Within r2SCAN ΔSCF on r2SCAN+rVV10 geometries, a Hf atom (bonded to 4 O, and to 3 O of the surface) of intact adsorbed Hf(OMe)4 on amorphous HfO2 with 6.7 OH groups/nm² (coverage 0.84 per nm²) (remark: its lab check passed, but had no case like this; one small patch, and a learned potential made the glass; less sure for a transition metal in a compound) is found to have an EB(Hf 4f7/2) − EB(substrate Hf 4f7/2) of 0.75 eV, an initial-state part of BE(Hf 4f7/2) − BE(substrate Hf 4f7/2) of 0.68 eV and a final-state (screening) contribution to the Hf 4f7/2 binding energy shift from the substrate line of 0.07 eV.